{"compound": "phosphorus at the Σ13 (31-40)[0001] symmetric tilt boundary of hexagonal close-packed Ru", "system": "one solute atom per 0.83 nm²", "method": "r2SCAN meta-GGA", "remark": "not checked against measurements; the host has moments that may be an artifact", "solute energy at the most stable free-surface site on either side of the fracture, relative to substitutional solution in bulk Ru (negative = segregates) [eV]": -3.29}